Calculated properties

rev-vdW-DF2 predicts that (CF4)(ClF3) in Cm has a net magnetization of 0.0 μ_B/atom.